## monoclinic Ti$_{5}$NbC$_{6}$ (C2/m, monoclinic)
r2SCAN results
formation energy per atom: -0.95 eV per atom

## rhombohedral ZnSnBrF$_{3}$ (R3m, rhombohedral)
r2SCAN+rVV10 results
formation energy per atom: -2.05 eV per atom

## monoclinic ZnAl$_{2}$SiN$_{4}$ (Pc, monoclinic)
HSE06 results
formation energy per atom: -1.18 eV per atom

## tetragonal VW$_{4}$ (I4/m, tetragonal)
r2SCAN results
formation energy per atom: -0.08 eV per atom

## hexagonal Hf$_{2}$NbWC$_{4}$ (P6$_{3}$/mmc, hexagonal)
r2SCAN results
formation energy per atom: -0.73 eV per atom

## Y3As2O (P4/nmm)
r2SCAN results
formation energy per atom: -2.19 eV per atom

## Cs2MgSiS4 (P2/c)
HSE06 results
formation energy per atom: -1.34 eV per atom

## SrLaAlGeO6 (P4mm)
PBEsol results
formation energy per atom: -2.87 eV per atom

## hexagonal magnesium oxide (MgO) (P6$_{3}$/mmc, hexagonal)
r2SCAN results
formation energy per atom: -2.94 eV per atom
measured: MgO (Fm-3m): formation enthalpy = -601.7 kJ/mol (298 K, coarse-crystalline)

## TiO(SO4) (C2/c)
r2SCAN results
formation energy per atom: -2.22 eV per atom
measured: TiO(SO4) (phase not stated): formation enthalpy = -1637 kJ/mol (298 K)

## CsCuSe2 (Cmcm)
r2SCAN+rVV10 results
formation energy per atom: -0.64 eV per atom

## Ta4MnSi2P (I4/mcm)
r2SCAN results
formation energy per atom: -0.65 eV per atom

## monoclinic NaLiBa$_{2}$B$_{12}$Se$_{2}$ (C2/m, monoclinic)
r2SCAN results
formation energy per atom: -0.65 eV per atom

## AgMg2GaS4 (I-42m)
r2SCANh results
formation energy per atom: -1.18 eV per atom

## orthorhombic LiSbS$_{2}$ (Pnma, orthorhombic)
HSE06 results
formation energy per atom: -0.74 eV per atom

## orthorhombic Nb$_{3}$Ir$_{2}$B$_{4}$ (Immm, orthorhombic)
r2SCAN results
formation energy per atom: -0.68 eV per atom